Calculated properties

## Sr2Zn3Al5 [No. 115]
PBEsol results
bulk modulus B_0: 59 GPa